TiGeTe6 (C2/m) (at 300 K) was studied in r2SCAN+rVV10, where its a-axis phonon thermal conductivity κ_ph equals 0.56 W/(m·K), its lattice thermal conductivity along the b axis equals 3.7 W/(m·K) and its lattice thermal conductivity along the c axis equals 0.72 W/(m·K).
YBS3 (P21/c) (at 600 K) was studied in r2SCAN meta-GGA, where its κ_lat equals 1.3 W/(m·K), its lattice thermal conductivity κ_l in the absence of isotopic disorder equals 1.3 W/(m·K), its κ_lat (grain size 100 nm) equals 1.1 W/(m·K), its thermal diffusivity due to phonons equals 0.63 mm²/s, its isochoric heat capacity per unit volume equals 2.00 MJ/(m³ K) and its mode-heat-capacity-weighted average anharmonic linewidth as a percentage of frequency equals 3.9.
Within r2SCAN meta-GGA, ScYO2Se (P21/m) (at 300 K) is found to have a κ_lat of 7.6 W/(m·K), a lattice thermal conductivity κ_l in the absence of isotopic disorder of 7.7 W/(m·K), a κ_lat (grain size 100 nm) of 5.2 W/(m·K), a thermal diffusivity due to phonons of 3.8 mm²/s, an isochoric heat capacity per unit volume of 1.99 MJ/(m³ K) and a mode-heat-capacity-weighted average anharmonic linewidth as a percentage of frequency of 1.6.
SrMn(SO4)2 (R-3) (at 300 K) was studied in r2SCAN+U, where its κ_lat equals 1.7 W/(m·K), its lattice thermal conductivity κ_l in the absence of isotopic disorder equals 1.7 W/(m·K), its κ_lat (grain size 100 nm) equals 1.5 W/(m·K), its thermal diffusivity due to phonons equals 0.74 mm²/s, its isochoric heat capacity per unit volume equals 2.27 MJ/(m³ K) and its mode-heat-capacity-weighted average anharmonic linewidth as a percentage of frequency equals 4.3.
Fe-langasite NbFe3Sr3Si2O14 (at 300 K) was studied in r2SCAN+U, where its a-axis phonon thermal conductivity κ_ph equals 1.1 W/(m·K), its lattice thermal conductivity along the b axis equals 1.1 W/(m·K) and its lattice thermal conductivity along the c axis equals 1.7 W/(m·K).
AuCsPSeS2 (C2/m) (at 600 K) was studied in r2SCAN+rVV10, where its a-axis phonon thermal conductivity κ_ph equals 0.50 W/(m·K), its lattice thermal conductivity along the b axis equals 0.47 W/(m·K) and its lattice thermal conductivity along the c axis equals 0.98 W/(m·K).
Within r2SCAN meta-GGA, Y2WO6 (P212121) (at 300 K) is found to have a κ_lat of 3.3 W/(m·K), a lattice thermal conductivity κ_l in the absence of isotopic disorder of 3.4 W/(m·K), a κ_lat (grain size 100 nm) of 2.3 W/(m·K), a thermal diffusivity due to phonons of 1.4 mm²/s, an isochoric heat capacity per unit volume of 2.44 MJ/(m³ K) and a mode-heat-capacity-weighted average anharmonic linewidth as a percentage of frequency of 2.4.
Within r2SCAN meta-GGA, AlTa4C3 (P63/mmc) (at 600 K) (remark: metallic, and in good metals electrons carry most of the heat; by r2SCAN, their part is 15 W/(m K) at 300 K; the lattice part leaves out scattering by electrons, so may be too high) is found to have a κ_lat of 15 W/(m·K), a lattice thermal conductivity κ_l in the absence of isotopic disorder of 15 W/(m·K), a κ_lat (grain size 100 nm) of 10 W/(m·K), a thermal diffusivity due to phonons of 5.1 mm²/s, an isochoric heat capacity per unit volume of 3.00 MJ/(m³ K) and a mode-heat-capacity-weighted average anharmonic linewidth as a percentage of frequency of 0.84.
Y2MnO8As (I-4m2) (at 600 K) was studied in r2SCAN+U, where its κ_lat equals 5.1 W/(m·K), its lattice thermal conductivity κ_l in the absence of isotopic disorder equals 5.1 W/(m·K), its κ_lat (grain size 100 nm) equals 4.1 W/(m·K), its thermal diffusivity due to phonons equals 1.8 mm²/s, its isochoric heat capacity per unit volume equals 2.88 MJ/(m³ K) and its mode-heat-capacity-weighted average anharmonic linewidth as a percentage of frequency equals 3.4.
Within r2SCAN meta-GGA, InMg2CuS4 (I-42m) (at 300 K) is found to have an a-axis phonon thermal conductivity κ_ph of 8.9 W/(m·K), a lattice thermal conductivity along the b axis of 8.9 W/(m·K) and a lattice thermal conductivity along the c axis of 6.8 W/(m·K).
CoNa6S4 (P63mc) (at 300 K) was studied in r2SCAN meta-GGA, where its κ_lat equals 1.7 W/(m·K), its lattice thermal conductivity κ_l in the absence of isotopic disorder equals 1.7 W/(m·K), its κ_lat (grain size 100 nm) equals 1.4 W/(m·K), its thermal diffusivity due to phonons equals 0.91 mm²/s, its isochoric heat capacity per unit volume equals 1.83 MJ/(m³ K) and its mode-heat-capacity-weighted average anharmonic linewidth as a percentage of frequency equals 3.1.
Ti2CsCl7 (P2/c) (at 300 K) was studied in r2SCAN+U+rVV10, where its a-axis phonon thermal conductivity κ_ph equals 0.63 W/(m·K), its lattice thermal conductivity along the b axis equals 1.2 W/(m·K) and its lattice thermal conductivity along the c axis equals 1.1 W/(m·K).
Ho3Cu3Sb4 (I-43d) (at 300 K) was studied in r2SCAN meta-GGA, where its κ_lat equals 2.1 W/(m·K), its lattice thermal conductivity κ_l in the absence of isotopic disorder equals 2.1 W/(m·K), its κ_lat (grain size 100 nm) equals 1.4 W/(m·K), its thermal diffusivity due to phonons equals 1.1 mm²/s, its isochoric heat capacity per unit volume equals 1.86 MJ/(m³ K) and its mode-heat-capacity-weighted average anharmonic linewidth as a percentage of frequency equals 1.3.
double perovskite PtNiLa2O6 (at 600 K) was studied in r2SCAN+U, where its a-axis phonon thermal conductivity κ_ph equals 2.6 W/(m·K), its lattice thermal conductivity along the b axis equals 2.2 W/(m·K) and its lattice thermal conductivity along the c axis equals 2.5 W/(m·K).
Ca2SiSe4 (Pnma) (at 300 K) was studied in r2SCAN+rVV10, where its κ_lat equals 2.3 W/(m·K), its lattice thermal conductivity κ_l in the absence of isotopic disorder equals 2.4 W/(m·K), its κ_lat (grain size 100 nm) equals 1.7 W/(m·K), its thermal diffusivity due to phonons equals 1.7 mm²/s, its isochoric heat capacity per unit volume equals 1.37 MJ/(m³ K) and its mode-heat-capacity-weighted average anharmonic linewidth as a percentage of frequency equals 1.7.
Zn2Ag2Ba3P4 (P-3m1) (at 300 K) was studied in r2SCAN+rVV10, where its κ_lat equals 2.3 W/(m·K), its lattice thermal conductivity κ_l in the absence of isotopic disorder equals 2.3 W/(m·K), its κ_lat (grain size 100 nm) equals 1.8 W/(m·K), its thermal diffusivity due to phonons equals 1.4 mm²/s, its isochoric heat capacity per unit volume equals 1.62 MJ/(m³ K) and its mode-heat-capacity-weighted average anharmonic linewidth as a percentage of frequency equals 2.8.